Crystal  Symmetry  Theory  Result
La5Si3  I4/mcm  r2SCAN meta-GGA  spin moment of La 0.35 μB
C15 LaRu2  Fd-3m  DFT-LDA  spin moment of La 0.00 μB; spin moment of Ru 0.00 μB
dhcp La  -  DFT-LDA  spin moment of La 0.00 μB